{"formula": "ordered In0.5Al0.5P", "sg": "P-4m2", "case": "copper in an interstitial position, optimal growth conditions for doping, Cu at 0 eV on a chemical-potential scale where the pure element is 0", "xc": "r²SCAN with HSE06 band edges", "remark": "a lower state may be missing; the defect may not keep this charge in a larger cell; not checked against measurements", "formation energy with Fermi level at valence band top (charge +2) [eV]": 0.67}
{"formula": "ordered Mg0.125Zn0.875Se", "sg": "F-43m", "case": "aluminum in an interstitial position, chemically ordered alloy, growth conditions giving the lowest formation energy, Δμ(Al) = -0.07 eV with respect to elemental Al", "xc": "r²SCAN with HSE06 band edges", "remark": "a lower state may be missing; the guest may have taken a host atom's site; not checked against measurements", "formation energy with Fermi level at valence band top (charge +1) [eV]": 1.00}